First-principles data

Task: estimate the r2SCAN ΔSCF on r2SCAN+rVV10 geometries result for an N atom (in C11H24N3Zr; bonded to 2 C and Zr; N-C 1.45 Å, N-Zr 2.11 Å) of reacted ZrCp(NMe2)3 (turned into C11H24N3Zr (with H from the slab, on O)) on β-Si₃N₄(0001) (6.0 OH/nm², 6.0 NH/nm²) (surface concentration Γ = 0.67 nm⁻²) (remark: its lab check passed, but had no case like this; the surface is metastable, as it has a lower form; other products may be lower).
Answer: core-level N 1s binding energy (from the vacuum level of the adsorbate-free surface, calibrated to one measured line) 402.59 eV, core-level N 1s binding-energy shift (relative to the substrate's own line) -0.24 eV, initial-state part of the N 1s shift (relative to the substrate's own line) -0.51 eV and final-state (screening) part of the N 1s shift (relative to the substrate's own line) 0.27 eV

Task: estimate the r2SCAN ΔSCF on r2SCAN+rVV10 geometries result for an N atom (in C6H18N3Sn; bonded to 2 C and Sn, and to Si of the surface) of reacted Sn(NMe2)4 (split into C6H18N3Sn (on Ge and Si) and C2H6N (on Si)) on adsorbate-free (100) surface of Si₀.₅Ge₀.₅ with p(2×2)-ordered tilted dimers (surface concentration Γ = 0.82 nm⁻²) (remark: its lab check passed, but had no case like this; one random arrangement of the alloy; other products may be lower).
Answer: core-level N 1s binding energy (from the vacuum level of the adsorbate-free surface, calibrated to one measured line) 404.28 eV

Task: estimate the r2SCAN ΔSCF on r2SCAN+rVV10 geometries result for an N atom (in C8H25HfN4; bonded to 2 C and Hf; one of 3 alike) of reacted Hf(NMe2)4 (turned into C8H25HfN4 (with H from the slab, on N and O)) on aminated monoclinic HfO2(001), with 3.8 bridging NH2 and 3.8 bridging OH per nm² (coverage 0.95 per nm²) (remark: its lab check passed, but had no case like this; the surface is metastable, as it has a lower form; other products may be lower).
Answer: core-level N 1s binding energy (from the vacuum level of the adsorbate-free surface, calibrated to one measured line) 402.06 eV

Q: What does r2SCAN ΔSCF on HSE06 geometries give for an N atom (bonded to 3 Si at 1.75 to 1.77 Å; 3.6 Å from the defect's centre; 0.9 Å into the 4H-SiC from the interface) at interstitial H (charge -1; 3.8 Å into the 4H-SiC from the interface) in a stack of model of the nitrided SiO₂–4H-SiC(11-20) interface (remark: atoms' shifts narrowly missed their lab check; one small model of the interface)?
A: The core-level N 1s binding energy (from the valence band maximum of 4H-SiC, calibrated to one measured line) is 395.88 eV.

Task: estimate the PBEsol ΔSCF on r2SCAN+rVV10 geometries result for a surface N atom (bonded to 3 Al, and to Zr of the adsorbate; 0.1 Å above the adsorbate-free surface's top heavy atom) beside reacted ZrCp(NMe2)3 (split into C9H17N2Zr (on Al and N) and C2H6N (on Al)) on bare, unpassivated (10-10) AlN (surface concentration Γ = 0.59 nm⁻²) (remark: its lab check passed, but had no case like this; other products may be lower).
Answer: core-level N 1s binding energy (from the vacuum level of the adsorbate-free surface, calibrated to one measured line) 401.75 eV and core-level N 1s binding-energy shift (relative to the substrate's own line) 0.40 eV

Task: estimate the PBEsol ΔSCF on r2SCAN+rVV10 geometries result for an N atom (bonded to 2 C and Zr, and to Si of the surface) of intact adsorbed ZrCp(NMe2)3 on silicon (100) surface in the 2×1 reconstruction with one fluorine atom bonded to each dimer atom (surface concentration Γ = 0.85 nm⁻²) (remark: its lab check passed, but had no case like this; at best metastable, as a reacted form is lower).
Answer: core-level N 1s binding energy (from the vacuum level of the adsorbate-free surface, calibrated to one measured line) 404.96 eV

Task: estimate the r2SCAN ΔSCF on r2SCAN+rVV10 geometries result for an N atom (in a molecule with no bond to the surface; bonded to C and Mo; one of 2 alike) of intact adsorbed Mo(NtBu)2(NMe2)2 on hydroxylated α-cristobalite SiO₂(101) (single silanols, 4.9 OH/nm²) (surface concentration Γ = 0.61 nm⁻²) (remark: its lab check passed, but had no case like this).
Answer: core-level N 1s binding energy (from the vacuum level of the adsorbate-free surface, calibrated to one measured line) 403.07 eV

Task: estimate the PBEsol ΔSCF on r2SCAN geometries result for an N atom (bonded to 1 C at 1.39 Å, 2 Ti at 1.99 to 2.27 Å and 1 Ta at 2.21 Å; bonded to the added C; 1.4 Å outside the electrode's outer plane) at C on O's site (in the electrode's outer plane) in a stack of amorphous Ta2O5 between TiN(001) electrodes with 5.2 more O per nm² (remark: atoms' shifts narrowly missed their lab check; one small model of the interface; includes a wider rearrangement of the stack; atoms move off their sites).
Answer: core-level N 1s binding energy (from the Fermi level, calibrated to one measured line) 397.43 eV, core-level N 1s binding-energy shift (relative to the mean line inside the electrode without the defect) -0.05 eV, initial-state part of the N 1s shift (relative to the mean line inside the electrode without the defect) -0.10 eV and final-state (screening) part of the N 1s shift (relative to the mean line inside the electrode without the defect) 0.05 eV

Task: estimate the RPBE ΔSCF on r2SCAN+rVV10 geometries result for an N atom (in C10H24N3W; bonded to 2 C and W, and to Ti of the surface) of the adsorbed product of the step W(NtBu)2(NMe2)2 → W(NtBu)2(NMe2)* + NMe2* on bare, unpassivated (100) TiN (surface concentration Γ = 0.86 nm⁻²) (remark: its lab check passed, but had no case like this; the product may have lower forms).
Answer: core-level N 1s binding energy (from the Fermi level, calibrated to one measured line) 399.23 eV and core-level N 1s binding-energy shift (relative to the substrate's own line) 2.01 eV

Task: estimate the HSE06 ΔSCF on r2SCAN+rVV10 geometries result for an N atom (in C4H12InN2; bonded to 2 C and In, and to Zn of the surface) of the adsorbed product of the step O-H* + In(NMe2)3 → O-In(NMe2)2* + HNMe2 on hydroxylated wurtzite ZnO(0001), with 5.6 bridging OH per nm² (coverage 0.92 per nm²) (remark: its lab check passed, but had no case like this; the slab has an unscreened polarization field; the slab's own field lowers the top's lines by roughly 0.2 eV against the substrate's; the product may have lower forms).
Answer: core-level N 1s binding energy (from the vacuum level of the adsorbate-free surface, calibrated to one measured line) 401.32 eV

Q: What does RPBE ΔSCF on r2SCAN+rVV10 geometries give for an N atom (in C8H24N4Ta; bonded to 2 C and Ta; one of 2 alike) of the adsorbed product of the step Ta(NMe2)5 → Ta(NMe2)4* + NMe2* on clean (111) surface of iridium (surface concentration Γ = 0.98 nm⁻²) (remark: its lab check passed, but had no case like this; the product may have lower forms; a charge-transfer final state, so the main line may lie higher)?
A: The core-level N 1s binding energy (from the Fermi level, calibrated to one measured line) is 397.93 eV.

Q: What does PBEsol ΔSCF on r2SCAN geometries give for an N atom (bonded to 1 N at 1.40 Å and 4 Ti at 1.99 to 2.13 Å; 2.5 Å from the defect's centre; 0.3 Å into the electrode from the electrode's outer plane) at interstitial O (2.3 Å into the electrode from the electrode's outer plane) in a stack of MIM structure with a monoclinic HfO₂(010) dielectric and TiN(001) electrodes (remark: atoms' shifts narrowly missed their lab check; one small model of the interface; the stack has a lower, rebuilt form; includes a wider rearrangement of the stack; atoms move off their sites)?
A: The core-level N 1s binding energy (from the Fermi level, calibrated to one measured line) is 398.24 eV, the core-level N 1s binding-energy shift (relative to the mean line inside the electrode without the defect) is 0.98 eV, the initial-state part of the N 1s shift (relative to the mean line inside the electrode without the defect) is 0.68 eV and the final-state (screening) part of the N 1s shift (relative to the mean line inside the electrode without the defect) is 0.30 eV.